low-temperature La2O6W | DFT (r2SCAN) | mean Bader basin volume (La) 17.9 Å³ | mean Bader basin volume (W) 8.8 Å³ | mean Bader basin volume (O) 13.4 Å³
Mn2CoGe [P4/mmm] | DFT (r2SCAN) | mean Bader basin volume (Mn) 11.5 Å³ | mean Bader basin volume (Co) 13.3 Å³ | mean Bader basin volume (Ge) 17.0 Å³
LaPdAu11 [C2/m] | DFT (r2SCAN) | absorption of a small sphere in water (400 to 700 nm) 21 μm²/μm³ | absorption of a small sphere in water (700 to 1350 nm) 4.4 μm²/μm³
Hf4Co2Zn5 [P2/m] | DFT (r2SCAN) | largest spin moment within a sphere 0.65 μB
Bi2HfS5 [Cmcm, #63] | r2SCAN+rVV10 | energy above hull 134 meV/atom | cohesive energy 4.22 eV/atom | density 5.61 g/cm³ | formation energy with spin-orbit coupling -0.740 eV/atom
Au3La3Mg2Sn [Amm2, #38] | DFT (r2SCAN) | width of hyperbolic range 0.00 eV | mean interband ε2 from 800 to 2500 nm 36
Ag3Au2Ga3 [Cmcm, #63] | DFT (r2SCAN) | interband ε2 (3 eV) 9.5 | interband ε2 (5 eV) 4.4
double perovskite strontium yttrium niobate | r2SCAN shifted to the HSE06 gap | refractive index at 589 nm (at 46° from c) 2.04 | refractive index at 589 nm (along b) 2.05 | refractive index at 589 nm (at 11° from a) 2.05
GeRu5Si2Y2 [P4/mbm, #127] | hybrid DFT (HSE06) | calculated band gap 0.00 eV
H4MoNNiSe4 [P1, #1] | hybrid DFT (HSE06) | calculated least direct gap 1.44 eV
CaMg4Sn2 [P42/mnm] | DFT (r2SCAN) | interband ε2 (3 eV) 17 | interband ε2 (5 eV) 4.2
tetragonal tungsten bronze K2Nb5O15Y | DFT (r2SCAN) | nearest neighbours (Nb–O) 1.90 Å | nearest neighbours (Y–O) 2.54 Å | nearest neighbours (K–O) 2.79 Å